Calculated properties

Task: estimate the LDA result for MgCdSSe [#156] (+2% biaxial strain in the (0001) plane).
Answer: V/N 26 Å³/atom

Q: What does HSE06 give for ordered K2Te0.5Se0.5 [#123]?
A: The theoretical minimum direct band gap is 2.863 eV.